Calculated properties

- spinel LiTi2O4: r²SCAN shear modulus 74 GPa, elastic modulus (E) 189 GPa
- SrRu3O9 (space group P21/m): r²SCAN shear modulus 85 GPa, elastic modulus (E) 209 GPa
- Li3Zn3Ti6O16 (space group P21): r2SCAN+U shear modulus 68 GPa, elastic modulus (E) 174 GPa
- Ni2GaGe3 (space group P-4m2): r²SCAN shear modulus 42 GPa, elastic modulus (E) 112 GPa
- orthorhombic Mn6Co5Ga (space group Cmmm): r²SCAN shear modulus 100 GPa, elastic modulus (E) 245 GPa
- monoclinic Hf5TaC6 (space group C2/m): r²SCAN shear modulus 210 GPa, elastic modulus (E) 498 GPa
- cubic MgZn3S4 (space group P-43m): r2SCAN+rVV10 shear modulus 30 GPa, elastic modulus (E) 79 GPa
- rhombohedral BaGe7P12 (space group R-3): r²SCAN shear modulus 38 GPa, elastic modulus (E) 90 GPa
- monoclinic ZrTi5N6 (space group C2/m): r²SCAN shear modulus 182 GPa, elastic modulus (E) 450 GPa
- Sr3(BO3)2 (space group R-3c): r²SCAN shear modulus 21 GPa, elastic modulus (E) 57 GPa
- rhombohedral SbSiTe3 (space group R-3): r2SCAN+rVV10 shear modulus 14 GPa, elastic modulus (E) 35 GPa
- monoclinic Hf3CuSi3 (space group C2/m): r²SCAN shear modulus 101 GPa, elastic modulus (E) 252 GPa
- tetragonal ScMgMo (space group P4/nmm): r²SCAN shear modulus 47 GPa, elastic modulus (E) 117 GPa
- orthorhombic iron uranate (space group Pbcn): r²SCAN shear modulus 65 GPa, elastic modulus (E) 173 GPa
- GdNi2B2 (space group C2/c): r²SCAN shear modulus 70 GPa, elastic modulus (E) 184 GPa
- orthorhombic MoFeP (space group Pnma): r²SCAN shear modulus 154 GPa, elastic modulus (E) 390 GPa
- orthorhombic BaSn (space group Cmcm): r²SCAN shear modulus 18 GPa, elastic modulus (E) 45 GPa
- hexagonal Sc2In (space group P63/mmc): r²SCAN shear modulus 43 GPa, elastic modulus (E) 107 GPa
- orthorhombic Fe4Ni (space group Fmmm): r²SCAN shear modulus 55 GPa, elastic modulus (E) 149 GPa
- rhombohedral MgPtO3 (space group R-3): r²SCAN shear modulus 75 GPa, elastic modulus (E) 198 GPa
- white P (space group P-1): r2SCAN+rVV10 shear modulus 5 GPa, elastic modulus (E) 12 GPa; vs observed: P (white, I-43m): shear modulus = 1.77 GPa, Young's modulus = 4.61 GPa
- orthorhombic LiCu2 (space group Immm): r²SCAN shear modulus 32 GPa, elastic modulus (E) 85 GPa
- orthorhombic AgGaTeSe (space group I212121): r²SCAN shear modulus 17 GPa, elastic modulus (E) 46 GPa
- orthorhombic ZrCrSi (space group Pnma): r²SCAN shear modulus 90 GPa, elastic modulus (E) 217 GPa
- bismuth platinate pyrochlore: r²SCAN shear modulus 82.7 GPa, elastic modulus (E) 218 GPa
- rhombohedral thallium indium diselenide (space group R-3m): r2SCAN+rVV10 shear modulus 23 GPa, elastic modulus (E) 59 GPa
- monoclinic BaV3O8 (space group P21/m): r2SCAN+U shear modulus 33 GPa, elastic modulus (E) 86 GPa
- monoclinic LaSnF7 (space group P21/c): r²SCAN shear modulus 25 GPa, elastic modulus (E) 61 GPa
- wurtzite gallium arsenide (space group P63mc): r²SCAN shear modulus 47 GPa, elastic modulus (E) 116 GPa; vs observed: GaAs (F-43m): Young's modulus = 119 GPa (single crystal); GaAs (phase not stated): shear modulus = 46.6 GPa (isotropic average)
- Na2LiAlF6 (space group P21/c): r²SCAN shear modulus 37 GPa, elastic modulus (E) 93 GPa
- orthorhombic Sc7In3N2 (space group Cmmm): r²SCAN shear modulus 68 GPa, elastic modulus (E) 165 GPa
- tetragonal ErPdGa5 (space group P4/mmm): r²SCAN shear modulus 40 GPa, elastic modulus (E) 105.3 GPa